DFT results

Task: estimate the r²SCAN on HSE06 geometries result for a N self-interstitial (N_i) in β-Si3N4 (charge 0, spin 1/2, about Cs symmetry, nucleus: Si with 4 N at 1.68 to 1.71 Å, 1.68 Å from the atom with the most spin) (remark: the isotropic part lacks core polarization).
Answer: ²⁹Si Fermi contact term 18.5 MHz and A_dip(²⁹Si) (A∥ = A_iso + 2A_dip) -1.16 MHz